According to PBE, B2Te5 (I4/m) has a conduction-band effective mass of 0.36 m_0.
At the r2SCAN level, Al4SbAs3 (P3m1) shows a conduction-band effective mass of 0.17 m_0.